Calculated properties

gas-phase dissociation Co(CO)(NO)(PMe3) → Co(NO)(PMe3) + CO by ωB97M-V//ωB97X-D3(BJ) (remark: not checked against measurements; far from the other functionals; spin-contaminated) -> bond dissociation energy at 0 K 1.33 eV
the gas-phase dissociation MoO2Cl2(thf) → MoO2Cl2 + THF, thf: tetrahydrofuran by B2GP-PLYP-D3(BJ)//ωB97X-D3(BJ) (remark: not checked against measurements) -> bond dissociation energy at 0 K 0.65 eV
gas-phase dissociation GaH2(hmds) → GaH(hmds) + H, hmds: bis(trimethylsilyl)amido by r²SCAN-D4//ωB97X-D3(BJ) (remark: not checked against measurements) -> bond dissociation energy at 0 K 3.25 eV
the gas-phase dissociation Fe(dmbd)(CO)3 → Fe(dmbd)(CO)2 + CO, dmbd: 2,3-dimethylbutadiene by B2GP-PLYP-D3(BJ)//ωB97X-D3(BJ) (remark: not checked against measurements; the double hybrid and the other functionals disagree; a ground state's spin is unsure; spin-contaminated) -> bond dissociation energy at 0 K 3.60 eV
the gas-phase dissociation Mn(SiH3)(CO)5 → Mn(SiH3)(CO)4 + CO by r²SCAN-D4//ωB97X-D3(BJ) (remark: not checked against measurements) -> bond dissociation energy at 0 K 2.09 eV
gas-phase dissociation WCp(NO) → W(NO) + Cp by CCSD(T)//ωB97X-D3(BJ) (remark: not checked against measurements; some of this molecule's thresholds have a large triples correction; a ground state's spin is unsure) -> bond dissociation energy at 0 K 4.33 eV
gas-phase dissociation PdCpH → PdCp + H by PBE0-D3(BJ)//ωB97X-D3(BJ) (remark: not checked against measurements; a structure keeps a stray imaginary mode) -> bond dissociation energy at 0 K 2.38 eV
gas-phase dissociation Ir(acac) → Ir + acac, acac: acetylacetonato by CCSD(T)//ωB97X-D3(BJ) (remark: not checked against measurements; some of this molecule's thresholds have a large triples correction; includes a large, rough spin-orbit shift) -> bond dissociation energy at 0 K 3.30 eV
the gas-phase dissociation AsMe2(OtBu) → AsMe(OtBu) + CH3 by B2GP-PLYP-D3(BJ)//ωB97X-D3(BJ) (remark: not checked against measurements) -> bond dissociation energy at 0 K 2.61 eV
gas-phase dissociation Mg(NEtMe)2 → Mg(NEtMe) + NEtMe by PBE0-D3(BJ)//ωB97X-D3(BJ) (remark: not checked against measurements) -> bond dissociation energy at 0 K 2.78 eV
gas-phase dissociation Hf(SiH3)(NMe2)3 → Hf(SiH3)(NMe2)2 + NMe2 by ωB97M-V//ωB97X-D3(BJ) (remark: not checked against measurements) -> bond dissociation energy at 0 K 4.43 eV
gas-phase dissociation TeCl(NHtBu) → TeCl + NHtBu by PBE0-D3(BJ)//ωB97X-D3(BJ) (remark: not checked against measurements) -> bond dissociation energy at 0 K 2.22 eV
gas-phase dissociation MgCpPh → MgPh + Cp by r²SCAN-D4//ωB97X-D3(BJ) (remark: not checked against measurements) -> bond dissociation energy at 0 K 3.46 eV
the gas-phase dissociation SiF3(iPr-amd) → SiF2(iPr-amd) + F, iPr-amd: N,N'-diisopropylacetamidinato by r²SCAN-D4//ωB97X-D3(BJ) (remark: not checked against measurements) -> bond dissociation energy at 0 K 6.74 eV
Mn(CO)4 + SiH3 dissociation channel of the isolated Mn(SiH3)(CO)4 molecule by B2GP-PLYP-D3(BJ)//ωB97X-D3(BJ) (remark: not checked against measurements; a ground state's spin is unsure; spin-contaminated) -> bond dissociation energy at 0 K 3.03 eV
gas-phase dissociation Co(CO)2(NO)(PMe3) → Co(CO)2(NO) + PMe3 by PBE0-D3(BJ)//ωB97X-D3(BJ) (remark: not checked against measurements) -> bond dissociation energy at 0 K 1.80 eV
the gas-phase dissociation AsH2(NiPr2) → AsH2 + NiPr2 by CCSD(T)//ωB97X-D3(BJ) (remark: not checked against measurements) -> bond dissociation energy at 0 K 2.18 eV
gas-phase dissociation ScH(NEtMe)2 → Sc(NEtMe)2 + H by PBE0-D3(BJ)//ωB97X-D3(BJ) (remark: not checked against measurements) -> bond dissociation energy at 0 K 3.02 eV
gas-phase dissociation SnCl2(NEtMe) → SnCl(NEtMe) + Cl by CCSD(T)//ωB97X-D3(BJ) (remark: not checked against measurements) -> bond dissociation energy at 0 K 2.10 eV
gas-phase dissociation VEt3(OH) → VEt3 + OH by B2GP-PLYP-D3(BJ)//ωB97X-D3(BJ) (remark: not checked against measurements) -> bond dissociation energy at 0 K 4.53 eV
gas-phase dissociation CoCp(CO)(CNMe) → CoCp(CNMe) + CO, CNMe: methyl isocyanide by ωB97M-V//ωB97X-D3(BJ) (remark: not checked against measurements) -> bond dissociation energy at 0 K 1.05 eV
gas-phase dissociation Pt(C2Me2)(CO)2 → Pt(C2Me2)(CO) + CO, C2Me2: 2-butyne by r²SCAN-D4//ωB97X-D3(BJ) (remark: not checked against measurements) -> bond dissociation energy at 0 K 1.62 eV
the gas-phase dissociation Se(NH2)(OtBu) → Se(NH2) + OtBu by r²SCAN-D4//ωB97X-D3(BJ) (remark: not checked against measurements) -> bond dissociation energy at 0 K 2.12 eV
gas-phase dissociation CrCp(CO)(NO) → CrCp(NO) + CO by B2GP-PLYP-D3(BJ)//ωB97X-D3(BJ) (remark: not checked against measurements; a ground state's spin is unsure; spin-contaminated) -> bond dissociation energy at 0 K 1.25 eV
gas-phase dissociation GeCl3(NHMe) → GeCl2(NHMe) + Cl by CCSD(T)//ωB97X-D3(BJ) (remark: not checked against measurements) -> bond dissociation energy at 0 K 3.89 eV
loss of allyl from gas-phase Ru(allyl)Cl(CO) to give RuCl(CO) by CCSD(T)//ωB97X-D3(BJ) (remark: not checked against measurements; a large triples correction; a ground state's spin is unsure) -> bond dissociation energy at 0 K 3.49 eV
gas-phase dissociation Hf(NMe2)3(NSi2H6) → Hf(NMe2)2(NSi2H6) + NMe2 by r²SCAN-D4//ωB97X-D3(BJ) (remark: not checked against measurements) -> bond dissociation energy at 0 K 3.87 eV
gas-phase dissociation Sc(allyl)3 → Sc(allyl)2 + allyl by r²SCAN-D4//ωB97X-D3(BJ) (remark: not checked against measurements) -> bond dissociation energy at 0 K 2.80 eV
gas-phase dissociation AsH(OiPr)2 → As(OiPr)2 + H by B2GP-PLYP-D3(BJ)//ωB97X-D3(BJ) (remark: not checked against measurements) -> bond dissociation energy at 0 K 2.82 eV
gas-phase dissociation Sc(OH)(OiPr)2 → Sc(OiPr)2 + OH by PBE0-D3(BJ)//ωB97X-D3(BJ) (remark: not checked against measurements) -> bond dissociation energy at 0 K 5.21 eV
gas-phase dissociation SiCl2(OtBu) → SiCl(OtBu) + Cl by CCSD(T)//ωB97X-D3(BJ) (remark: not checked against measurements) -> bond dissociation energy at 0 K 2.69 eV
gas-phase dissociation GeMe3(O2CH) → GeMe2(O2CH) + CH3 by CCSD(T)//ωB97X-D3(BJ) (remark: not checked against measurements) -> bond dissociation energy at 0 K 3.54 eV